First-principles data

| Formula | Symmetry | Theory | Result |
|---|---|---|---|
| RbLi3Te2 | C2/m | r²SCAN+rVV10 | electron mass (along b) 1.1 m_e; electron mass (at 9° from a) 1.2 m_e; electron mass (at 9° from the normal to the ab plane) 5.5 m_e |
| C12H14N4O4Zn | C2/c | r²SCAN+rVV10 | electron mass (at 6° from the normal to the ab plane) 4.2 m_e; electron mass (along b) 9.8 m_e; electron mass (at 6° from a) 12 m_e |
| Y3ScO6 | Cmc21 | DFT-r2SCAN | electron mass (along c) 2.8 m_e; electron mass (along b) 3.9 m_e; electron mass (along a) 7.7 m_e |
| Cs2TeF6 | P63mc | DFT-r2SCAN | electron mass (in the ab plane) 1.7 m_e; electron mass (along c) 1.2 m_e |